First-principles data

C₈H₁₂MgN₂O₈ [P2₁/c] / r²SCAN with spin–orbit coupling / valence-band spin splitting: 0.00 meV / VB spin-splitting coefficient α: 0.00 eV Å / spin splitting of the conduction band: 0.00 meV / conduction band spin splitting parameter αc: 0.00 eV Å
BeBaSiO₄ [Cm] / r²SCAN with spin–orbit coupling / valence-band spin splitting: 0.00 meV / spin splitting of the conduction band: 0.00 meV
sodium aluminum titanium oxide NaAlTi₃O₈ [Cm] / r²SCAN with spin–orbit coupling / valence-band spin splitting: 3 meV / spin splitting of the conduction band: 2 meV
ZrS₂ (zirconium disulphide) [R-3m] / r²SCAN with spin–orbit coupling / valence-band spin splitting: 0.00 meV / VB spin-splitting coefficient α: 0.00 eV Å / spin splitting of the conduction band: 0.00 meV / conduction band spin splitting parameter αc: 0.00 eV Å
Li₂SeO₄ (lithium selenate) [R-3] / r²SCAN with spin–orbit coupling / valence-band spin splitting: 0.00 meV / VB spin-splitting coefficient α: 0.00 eV Å / spin splitting of the conduction band: 0.00 meV / conduction band spin splitting parameter αc: 0.00 eV Å
C₈H₁₆CaO₉P₂ [C2/c] / r²SCAN with spin–orbit coupling / valence-band spin splitting: 0.00 meV / VB spin-splitting coefficient α: 0.00 eV Å / spin splitting of the conduction band: 0.00 meV / conduction band spin splitting parameter αc: 0.00 eV Å
C₁₀H₁₀N₈ [P2₁/c] / r²SCAN with spin–orbit coupling / valence-band spin splitting: 0.00 meV / VB spin-splitting coefficient α: 0.00 eV Å / spin splitting of the conduction band: 0.00 meV / conduction band spin splitting parameter αc: 0.00 eV Å
Cs2Ca3Cl8 [C2/m] / r²SCAN with spin–orbit coupling / valence-band spin splitting: 0.00 meV / VB spin-splitting coefficient α: 0.00 eV Å / spin splitting of the conduction band: 0.00 meV / conduction band spin splitting parameter αc: 0.00 eV Å
barium silver fluoride BaAg₂F₈ [I-4] / r²SCAN with spin–orbit coupling / valence-band spin splitting: 31 meV / VB spin-splitting coefficient α: 0.12 eV Å / spin splitting of the conduction band: 3 meV
TlTa(PO4)2 [P-3m1] / r²SCAN with spin–orbit coupling / valence-band spin splitting: 0.00 meV / VB spin-splitting coefficient α: 0.00 eV Å / spin splitting of the conduction band: 0.00 meV / conduction band spin splitting parameter αc: 0.00 eV Å
C₂₈H₁₄F₁₀N₄ [P-1] / r²SCAN with spin–orbit coupling / valence-band spin splitting: 0.00 meV / VB spin-splitting coefficient α: 0.00 eV Å / spin splitting of the conduction band: 0.00 meV / conduction band spin splitting parameter αc: 0.00 eV Å
C₂₀H₂₀Cl₂N₂O₄ [P-1] / r²SCAN with spin–orbit coupling / valence-band spin splitting: 0.00 meV / VB spin-splitting coefficient α: 0.00 eV Å / spin splitting of the conduction band: 0.00 meV / conduction band spin splitting parameter αc: 0.00 eV Å